Calculated properties

Calculations on C₃₂H₂₄N₆O₂ (P1̄, #2) with r2SCAN+rVV10 shifted to the HSE06 gap yield a refractive index at long wavelengths of 1.88, an electronic permittivity of 3.52, a refractive index at 589 nm of 1.95, a birefringence at long wavelengths of 0.516, a birefringence at 589 nm of 0.602 and a Abbe number of 15.
With r2SCAN+U shifted to the HSE06 gap, we obtain for Nb3 O6 Ti1 (R3̄, #148) a refractive index at long wavelengths of 3.01, an electronic permittivity of 9.07, a refractive index at 589 nm of 3.51, a birefringence at long wavelengths of 0.146, a birefringence at 589 nm of 0.397 and an onset of direct absorption at 1 per μm of 1.54 eV.
With r2SCAN meta-GGA, we obtain for Ag2 Ca2 Sn1 (P4/mbm, #127) a plasma frequency of 4.30 eV, a rms Fermi velocity of 6.65 ×10⁵ m/s, a resistivity times mean free path of 19.5 ×10⁻¹⁶ Ω m², a lowest plasma frequency of 3.01 eV, a highest plasma frequency of 6.10 eV and a resistivity times mean free path along best axis of 11.0 ×10⁻¹⁶ Ω m².
With r2SCAN+rVV10, we obtain for Ca6LaTe8 (Fm-3m) an elastic constant (C11) of 76.4 GPa, an elastic constant (C12) of 14.9 GPa and an elastic constant (C44) of 11.4 GPa.
Calculations on Bi1 In2 O6 Sr1 (R3, #146) with r2SCAN meta-GGA yield an elastic constant (C15) of -6.8 GPa.
With r2SCAN meta-GGA, we obtain for Ba1 Ca2 S4 Zn1 (Cmcm, #63) an elastic constant (C11) of 110 GPa, an elastic constant (C12) of 39.3 GPa, an elastic constant (C13) of 25.5 GPa, an elastic constant (C22) of 96.4 GPa, an elastic constant (C23) of 32.9 GPa and an elastic constant (C33) of 92.9 GPa.
Calculations on Hf2 Mg1 Zr2 (Cmcm, #63) with r2SCAN meta-GGA yield a magnetisation of 0.060 T and a spin polarisation at Fermi level of -20 %.
With r2SCAN meta-GGA, we obtain for In1 Ti1 (P4/mmm, #123) a shear modulus of 57.2 GPa, a Young's modulus of 143 GPa, a Poisson ratio of 0.25, a density of 6.98 g/cm³, a hydrostatic bulk modulus of 94.1 GPa and a universal anisotropy index of 0.59.
With r2SCAN+rVV10, we obtain for I5 Rb1 Tl4 (Immm, #71) an energy of formation of -0.90 eV/atom.
Calculations on B2 Cu3 Pt8 (C2/m, #12) with r2SCAN meta-GGA yield a resistivity times mean free path along worst axis of 16.3 ×10⁻¹⁶ Ω m².
Calculations on Bi7Sb3 (R3m) with r2SCAN+rVV10 yield a mean Bader charge (Bi) of 0.07 e and a mean Bader charge (Sb) of -0.16 e.
With r2SCAN meta-GGA, we obtain for Ba1 La2 S5 Zn1 (I4/mcm, #140) a bulk modulus of 63 GPa.
Calculations on Cu1 S1 (P6₃mc, #186) with r2SCAN meta-GGA yield a width of hyperbolic range of 0.00 eV and a mean interband ε2 from 800 to 2500 nm of 15.
With r2SCAN+rVV10, we obtain for Au2 Ca1 La1 Sb2 (P6₃/mmc, #194) a mean Bader basin volume (Ca) of 15.2 Å³, a mean Bader basin volume (La) of 21.7 Å³, a mean Bader basin volume (Au) of 27.1 Å³ and a mean Bader basin volume (Sb) of 32.8 Å³.
With r2SCAN shifted to the HSE06 gap, we obtain for FrCr5Se8 (C2/m) a calculated onset above band gap of 0.34 eV, an onset of direct absorption at 10 per μm of 1.39 eV, a direct absorption at 589 nm of 29 per μm and an efficiency of an ideal solar cell 0.5 μm thick by direct absorption of 21.3 %.
With r2SCAN+rVV10, we obtain for 119Sn Mössbauer spectroscopy of Pb2 Se6 Sn3 (C2/m, #12) a mean isomer shift against CaSnO3 or SnO2 of 3.00 mm/s.
Calculations on RbMgPdCl6 (C2) with r2SCAN+rVV10 yield an electron density of states mass of 6.6 m_e, an effective density of conduction states at 300 K of 4.3e+20 per cm³, a distance to the next conduction band of its spin of 4.41 eV, a distance to the conduction bottom of the other spin of 0.18 eV, a hole mass of 11 m_e and a hole density of states mass of 7.0 m_e.
Calculations on Cl4 Li1 Rh1 (P2/m, #10) with r2SCAN+rVV10 yield an electrons per atom (filled shells, Rh 4d) of 7.6, a band centre from the valence band top (filled shells, Rh 4d) of -2.29 eV, an electrons per atom (filled shells, Cl 3p) of 5.4 and a band centre from the valence band top (filled shells, Cl 3p) of -2.89 eV.
With r2SCAN meta-GGA, we obtain for O3 Sn1 Sr1 (P4/mbm, #127) a mean Bader basin volume (Sr) of 16.2 Å³, a mean Bader basin volume (Sn) of 9.4 Å³ and a mean Bader basin volume (O) of 13.6 Å³.
With r2SCAN meta-GGA, we obtain for Ag7 F12 Sr1 (Cm, #8) a largest spin moment within a sphere of 0.48 μB.
With r2SCAN meta-GGA, we obtain for B1 Mn2 Pd6 (P4/mmm, #123) a colour CIELAB (L*) of 84, a colour CIELAB (a*) of -2, a colour CIELAB (b*) of 6 and a colour CIELAB (C*) of 6.
With r2SCAN meta-GGA, we obtain for Mn1 Pd1 Se4 Ti1 (Cm, #8) an elastic constant (C11) of 89.5 GPa, an elastic constant (C12) of 38.2 GPa, an elastic constant (C13) of 42.1 GPa, an elastic constant (C22) of 111 GPa, an elastic constant (C23) of 41.0 GPa and an elastic constant (C33) of 107 GPa.
Calculations on Hf1 O4 Rb4 (P1̄, #2) with r2SCAN meta-GGA yield a bulk over shear modulus of 2.61, a longitudinal sound speed of 3.29 km/s, a transverse sound speed of 1.66 km/s, a mean sound speed of 1.86 km/s, a Debye temperature of 195 K and a minimum lattice thermal conductivity of 0.46 W/(m K).
Calculations on Fe1 P1 Ru1 (P4/nmm, #129) with r2SCAN meta-GGA yield a mean interband ε2 from 800 to 2500 nm of 35.
Calculations on Au1 Se2 (Pma2, #28) with r2SCAN meta-GGA yield a mean Bader basin volume (Au) of 23.2 Å³ and a mean Bader basin volume (Se) of 24.0 Å³.
Calculations on Fe3 Ga2 Ni3 (Pmmm, #47) with HSE06 hybrid DFT yield a calculated band gap of 0.00 eV.
With r2SCAN+rVV10, we obtain for V2TeSe3 (Pm) a mean Bader basin volume (V) of 10.1 Å³, a mean Bader basin volume (Te) of 31.3 Å³ and a mean Bader basin volume (Se) of 26.5 Å³.
With r2SCAN+U, we obtain for Mn4 O15 Si5 (P1̄, #2) a mean electron mass of 3.30 m_e.
With r2SCAN meta-GGA, we obtain for Na5NpS5 (C2/m) a mean Bader charge (Na) of 0.86 e, a mean Bader charge (Np) of 2.08 e and a mean Bader charge (S) of -1.27 e.
Calculations on Cu1 Rh6 Zn1 (C2/m, #12) with r2SCAN meta-GGA (remark: metallic, and in good metals electrons carry most of the heat) yield a bulk over shear modulus of 2.29, a longitudinal sound speed of 5.77 km/s, a transverse sound speed of 3.03 km/s, a mean sound speed of 3.39 km/s, a Debye temperature of 425 K and a minimum lattice thermal conductivity of 1.2 W/(m K).
With r2SCAN meta-GGA, we obtain for MgNb2Rh3 (P4/mmm) a shear modulus of 62.2 GPa, a Young's modulus of 167 GPa, a Poisson ratio of 0.34, a density of 9.30 g/cm³, a hydrostatic bulk modulus of 174 GPa and a universal anisotropy index of 0.40.
With r2SCAN meta-GGA, we obtain for Li3 N4 Na1 O12 (R32, #155) a distance to the next valence band of 0.22 eV.